Computed values

Compound & Space group & Case & Functional & Result \\
\hline
hexagonal ordered Be$_5$Hf$_{0.5}$Zr$_{0.5}$ & No. 191 & - & LDA & density of states within about 0.4 eV of the Fermi level 0.232 states/eV per atom; energy of mixing from Be5Zr and Be5Hf in the P6/mmm structure -0.129 meV/atom \\
SnMoS4 & Pmmn & - & optB88-vdW & density of states within about 0.4 eV of the Fermi level 0.364 states/eV per atom \\
rhombohedral HfTaCN & No. 160 & - & LDA & density of states within about 0.4 eV of the Fermi level 0.282 states/eV per atom \\
orthorhombic TaTi$_3$Si$_4$ & No. 47 & neutral Ti vacancy defect (site 3 of 3), 32 atoms per supercell & PBE & density of states within about 0.4 eV of the Fermi level 0.586 states/eV per atom \\